First-principles data

[DD-r²SCANH with spin-orbit coupling] CaHI in P4/nmm: calculated electronic band gap = 4.85 eV
[HSE06] cesium scandium sulfide CsScS3 in P2_1/c: calculated Eg^dir = 3.23 eV
[r²SCAN+rVV10] SrHF in F-43m: net spin moment = 0.00 μ_B/atom
[linear response in PBEsol] magnesium thallium bismuth hydride MgTlBiH in P4/nmm: electron-phonon interaction constant λ = 0.86
[r²SCAN+rVV10 with independent particles and HSE06's gap] GeS2 in Pmc21: high-frequency dielectric constant ε∞ in the independent-particle approximation = 5.66, spread of the absorption onset energy E_onset between polarisations = 0.86 eV, theoretical maximum solar cell efficiency for a film 500 nm thick = 6.7 %, linear absorption coefficient at a wavelength of 589 nm = 0.00 per μm
[r2SCAN] ZnBe2(BO3)2 in P-1: high-frequency dielectric constant ε∞ = 3.05
[r²SCAN+D4] Cu2Ga3Se4Br3 in Pm (remark: or more): hole effective mass in the heaviest direction = 50 m0
[r2SCAN] MgB2O4 in P21: heat of formation = -2.71 eV/atom